Computed values

DFT-PBEsol run on V4Cr (R-3m), -3% uniaxial strain along [0001] finished: density of states within about 0.2 eV of the Fermi energy = 1.461 states/eV per atom, energy difference ΔE with respect to the unstrained lattice = 4.238 meV per atom, stress along the uniaxial loading direction (positive for tension) = -2.867 GPa